Calculated properties

KNa3Se2O6 [P-3] by r2SCAN with spin–orbit coupling → valence spin splitting 0.00 meV, valence spin splitting coefficient α 0.00 eV Å, conduction spin splitting 0.00 meV, conduction spin splitting coefficient α 0.00 eV Å
NaBaPtH3 [P63/mmc] by r2SCAN with spin–orbit coupling → valence spin splitting 0.00 meV, valence spin splitting coefficient α 0.00 eV Å, conduction spin splitting 0.00 meV, conduction spin splitting coefficient α 0.00 eV Å
Li3As [P63/mmc] by r2SCAN with spin–orbit coupling → valence spin splitting 0.00 meV, valence spin splitting coefficient α 0.00 eV Å, conduction spin splitting 0.00 meV, conduction spin splitting coefficient α 0.00 eV Å
Tl3CsBr8 [P-3m1] by r2SCAN with spin–orbit coupling → valence spin splitting 0.00 meV, valence spin splitting coefficient α 0.00 eV Å, conduction spin splitting 0.00 meV, conduction spin splitting coefficient α 0.00 eV Å
Zn2CuSbSe4 [I-42m] by r2SCAN with spin–orbit coupling → valence spin splitting 9 meV, conduction spin splitting 85 meV, conduction spin splitting coefficient α 0.98 eV Å
TiTl2Br2Cl4 [C2/m] by r2SCAN with spin–orbit coupling → valence spin splitting 0.00 meV, valence spin splitting coefficient α 0.00 eV Å, conduction spin splitting 0.00 meV, conduction spin splitting coefficient α 0.00 eV Å
SrSe3 [Aea2] by r2SCAN with spin–orbit coupling → valence spin splitting 2 meV, valence spin splitting coefficient α 0.11 eV Å, conduction spin splitting 5 meV, conduction spin splitting coefficient α 0.17 eV Å
Cu2HfS3 [P21/m] by r2SCAN with spin–orbit coupling → valence spin splitting 0.00 meV, valence spin splitting coefficient α 0.00 eV Å, conduction spin splitting 0.00 meV, conduction spin splitting coefficient α 0.00 eV Å
Ta2Ca2O7 [C2/m] by r2SCAN with spin–orbit coupling → valence spin splitting 0.00 meV, valence spin splitting coefficient α 0.00 eV Å, conduction spin splitting 0.00 meV, conduction spin splitting coefficient α 0.00 eV Å
BiAgBr4 [P2/m] by r2SCAN with spin–orbit coupling → valence spin splitting 0.00 meV, valence spin splitting coefficient α 0.00 eV Å, conduction spin splitting 0.00 meV, conduction spin splitting coefficient α 0.00 eV Å
hexagonal close-packed Kr by r2SCAN with spin–orbit coupling → valence spin splitting 0.00 meV, valence spin splitting coefficient α 0.00 eV Å, conduction spin splitting 0.00 meV, conduction spin splitting coefficient α 0.00 eV Å
CsLaSnBr6 [P312] by r2SCAN with spin–orbit coupling → valence spin splitting 40 meV, conduction spin splitting 46 meV